DFT results

Within rev-vdW-DF2//r²SCAN+rVV10, the reaction O-Zr(NMe2)3* + O3 → O-Zr(NMe2)2(NMeCH2-OOOH)* (oxidant's insertion; following O-H* + Zr(NMe2)4 → O-Zr(NMe2)3* + HNMe2; the grafted Zr is bonded to one O and one OH of the surface) on OH-terminated α-cristobalite SiO2(101), 4.9 single SiOH/nm² (1.63 nm² cell) (remark: not checked against measurements; a higher saddle may lie on the way; a lower path may exist; a spin crossing wasn't calculated; one determinant describes ozone poorly; other bonds change too; the starting surface has a lower form) is found to have a transition state energy with respect to the isolated reactants of -0.71 eV and a reverse reaction barrier of 1.60 eV.